First-principles data

## HfO2/SiO2 (IL)/Si(001), Hf atom (bonded to 6 O at 1.98 to 2.35 Å; 3.7 Å into the amorphous HfO2 from the SiO2/HfO2 interface nearest the channel's lower face) in a stack
HSE results
remark: one small model of the interface
IAO-derived net atomic charge q(Hf) in the ground state: 1.57 e